Computed values

At the SCAN+rVV10 level, WVSe2Te2 (#156) shows a DOS near EF (about ±0.2 eV) of 0.135 states/eV per atom, a spin polarization near EF of -20.27 % and a maximum local spin moment of 1.103 μB.
At the HISS level, CV2 (#164) (uniaxial [11-20] strain of -2.4%) shows a DOS near EF (about ±0.2 eV) of 0.185 states/eV per atom, a strain energy of 1.454 meV/atom and a uniaxial stress (+ tensile, − compressive) of -8.147 GPa.
According to optB88-vdW, Ba2IrAuN (#123) has a DOS near EF (about ±0.2 eV) of 0.403 states/eV per atom.
At the PBEsol level, WHfNbO6 (#149) shows a DOS near EF (about ±0.2 eV) of 0.787 states/eV per atom.
At the OFR2 level, V5Mo (#65) shows a DOS near EF (about ±0.2 eV) of 1.420 states/eV per atom.
According to WC, W2V3C5 (#187) has a DOS near EF (about ±0.2 eV) of 0.717 states/eV per atom.
At the WC level, Pt4Hg (#166) shows a DOS near EF (about ±0.2 eV) of 1.355 states/eV per atom.
At the HSE06 level, HfTaN (#31) (using the HfZrN cell parameters) shows a DOS near EF (about ±0.2 eV) of 0.305 states/eV per atom.
At the WC level, VRu2Si (#123) shows a DOS near EF (about ±0.2 eV) of 0.699 states/eV per atom and a mean Fermi velocity ⟨vF⟩ of 3.623 10⁵ m/s.
At the r2SCAN level, V2Au (#12) (uniaxial [001] strain of -2.4%) shows a DOS near EF (about ±0.2 eV) of 0.960 states/eV per atom, a strain energy of 2.843 meV/atom and a uniaxial stress (+ tensile, − compressive) of -2.505 GPa.
According to AM05, RhZn2Ga (#123) has a DOS near EF (about ±0.2 eV) of 0.385 states/eV per atom and a mean Fermi velocity ⟨vF⟩ of 7.799 10⁵ m/s.
At the PBEsol level, AuSn2In (#119) shows a DOS near EF (about ±0.2 eV) of 0.398 states/eV per atom, a mean Fermi velocity ⟨vF⟩ of 10.68 10⁵ m/s, a free-carrier plasma energy averaged over all directions of 8.097 eV, an unscreened plasma energy in the basal plane of 7.648 eV, an unscreened plasma frequency along c of 8.929 eV and a ρ × λ (directional average) of 9.488 10⁻¹⁶ Ω m².
According to BEEF-vdW, SrCu2In2 (I4/mmm) has a DOS near EF (about ±0.2 eV) of 0.527 states/eV per atom.
At the r2SCAN+rVV10 level, NbSi (#62) shows a DOS near EF (about ±0.2 eV) of 0.509 states/eV per atom.
At the PBEsol level, W3Mo5 (#99) (using the Ta3Mo5 cell parameters) (remark: doubtful) shows a DOS near EF (about ±0.2 eV) of 0.526 states/eV per atom.
At the SCAN level, SbRh3 (Pm-3m) (-1.2% biaxial strain in the (001) plane) shows a DOS near EF (about ±0.2 eV) of 0.434 states/eV per atom, a mean Fermi velocity ⟨vF⟩ of 3.829 10⁵ m/s, a strain energy of 7.302 meV/atom and an average in-plane stress (tensile positive) of -4.625 GPa.
At the PBEsol level, CSi4 (#74) shows a DOS near EF (about ±0.2 eV) of 0.145 states/eV per atom.
At the PBEsol level, platinum monoboride (#63) shows a DOS near EF (about ±0.2 eV) of 0.331 states/eV per atom and a mean Fermi velocity ⟨vF⟩ of 5.846 10⁵ m/s.
At the PBEsol level, Pd7Ag (Fm-3m) (remark: doubtful) shows a DOS near EF (about ±0.2 eV) of 1.527 states/eV per atom.
According to HSE06, TaAu (#129) has a DOS near EF (about ±0.2 eV) of 0.765 states/eV per atom and a mean Fermi velocity ⟨vF⟩ of 3.908 10⁵ m/s.
According to WC, Ir2In2B (Immm) (at 4.5 GPa) has a DOS near EF (about ±0.2 eV) of 0.317 states/eV per atom.
At the HSE06 level, Hf2Ta3Rh (#166) shows a DOS near EF (about ±0.2 eV) of 0.263 states/eV per atom.
At the HSE06 level, LuO2 (#2) shows a DOS near EF (about ±0.2 eV) of 0.167 states/eV per atom.
At the PBEsol level, V3As (#223) (using the V3P cell parameters) (remark: doubtful: the average over energy may be far from the value at the Fermi level itself, and can even change the other way) shows a DOS near EF (about ±0.2 eV) of 0.590 states/eV per atom.